Simulation summary

isolated slab with 6 metal-atom layers built from bulk antipolar Pbca HfO₂ in the (010) orientation, hkl in the 10.0 × 5.2 × 5.0 Å cell setting, 5 H₂O/50 Å² adsorbed on each face by r2SCAN+rVV10 (remark: not checked against measurements) => surface stress along the cell's 5.04 Å edge (positive if tensile) -2.16 N/m, surface stress perpendicular to the cell's 5.04 Å edge (positive if tensile) -0.46 N/m, magnitude of the shear surface stress along the cell's 5.04 Å edge 0.00 N/m
unsupported (001) nanosheet comprising 8 cationic layers of orthorhombic Pca21-Hf₀.₅Zr₀.₅O₂, polarization along the c axis, alternating Hf/Zr layers, per 26 Å² surface cell: 2 adsorbed H₂O per side, 1 H⁺ moved from the positive to the negative side by r2SCAN+rVV10 (remark: not checked against measurements) => surface stress along the cell's 5.04 Å edge (positive if tensile) 0.24 N/m, surface stress perpendicular to the cell's 5.04 Å edge (positive if tensile) -1.21 N/m, magnitude of the shear surface stress along the cell's 5.04 Å edge 0.99 N/m